DFT-r2SCAN run on Ca2PtNiN (space group P4/mmm) finished: lattice parameter along the a axis = 4.969 angstrom, cell length c = 3.502 angstrom
DFT-r2SCAN run on potassium niobate (KNbO₃) (space group P4mm), Nb-site Cr, 25% Cr doping (remark: doubtful) finished: lattice parameter along the a axis = 3.888 angstrom, cell length c = 4.242 angstrom, average bond length at the dopant site (6 nearest neighbors) = 1.968 angstrom, ΔV_atom/V_atom = -1.164 %